Within r²SCAN, GaAl$_6$PAs$_6$ (R3m) is found to have a cell parameter a of 3.993 Å and a unit-cell edge length c of 68.47 Å.
In$_2$AlPSb$_2$ (P3m1) was studied in r²SCAN, where its cell parameter a equals 4.385 Å and its unit-cell edge length c equals 21.62 Å.
Within r²SCAN, TiTa$_2$NbC$_3$ (R3m) is found to have a cell parameter a of 3.122 Å and a unit-cell edge length c of 30.38 Å.
Al substituting for Ga (site 1 of 2) in Ti8Ga4CN3 (P-3m1) (8.33% Al) was studied in r²SCAN, where its cell parameter a equals 3.020 Å, its unit-cell edge length c equals 26.57 Å, its average distance from the dopant site to its 12 nearest neighbors equals 2.904 Å and its per-atom volume change ΔV/V$_0$ equals 0.065 %.
ordered In$_{0.75}$Ga$_{0.25}$Se (P$\bar{1}$) was studied in rVV10, where its cell parameter a equals 4.053 Å, its b lattice parameter equals 7.038 Å and its unit-cell edge length c equals 17.07 Å.
Within r²SCAN, Sr2TaNbO6 (P4/mmm) is found to have a cell parameter a of 4.033 Å and a unit-cell edge length c of 8.080 Å.
Ge substituting for Sb (site 1 of 3) in BiSb$_3$S$_6$ (P2$_1$/m) (1 out of 12) was studied in r²SCAN, where its cell parameter a equals 11.58 Å, its b lattice parameter equals 3.869 Å, its unit-cell edge length c equals 11.80 Å, its average distance from the dopant site to its 3 nearest neighbors equals 2.448 Å and its per-atom volume change ΔV/V$_0$ equals -0.324 %.
Within r²SCAN, Zn2Sn2NAs3 (C2) is found to have a cell parameter a of 12.34 Å, a b lattice parameter of 5.627 Å and a unit-cell edge length c of 5.581 Å.
Within r²SCAN, Ca$_2$LaFeO$_6$ (R$\bar{3}$) (remark: not the ground state) is found to have a cell parameter a of 5.827 Å and a unit-cell edge length c of 13.45 Å.
Within r²SCAN, Ru substituting for Zn in ilmenite-type ZnSnO$_3$ (R$\bar{3}$) (1 out of 8) is found to have a cell parameter a of 5.311 Å, a unit-cell edge length c of 14.05 Å, an average distance from the dopant site to its 6 nearest neighbors of 2.139 Å and a per-atom volume change ΔV/V$_0$ of 0.368 %.
YFeF6 (Fm-3m) was studied in r²SCAN, where its cell parameter a equals 8.209 Å, its theoretical density equals 3.106 g cm⁻³, its average nearest-neighbor distance equals 1.962 Å and its min. internuclear distance equals 1.932 Å.
Within r²SCAN, Sc$_4$Ru$_2$GaSn (R$\bar{3}$m) is found to have a cell parameter a of 4.680 Å and a unit-cell edge length c of 23.02 Å.